With r2SCAN, we obtain for the neutral V_Y defect (site 1 of 2) in SrY2Te4 (strontium yttrium telluride) (P2/m) (28-atom supercell, referenced to the pure elements) a formation energy of 6.70 eV.